Task: estimate the PBEsol result for MgInAlO4 (magnesium indium aluminum oxide) [Imma, No. 74] ((001)-plane biaxial strain: -2.25%).
Answer: average electron effective mass 0.30 m₀

Q: What does r2SCAN+D3(BJ)-ATM give for Sc2O3 (scandium(III) oxide) [Fdd2, No. 43]?
A: The calculated Eg is 3.12 eV.
In experiments on Sc2O3 (Ia-3), the band gap is 5.7 eV.

Task: estimate the PBE result for CaMgOS [R3m] (at 7.5 GPa).
Answer: calculated Eg 2.43 eV

Q: What does PBEsol give for beta-tin(IV) nitride (P63/m starting geometry)?
A: The volume per atom is 16.6 A^3/atom.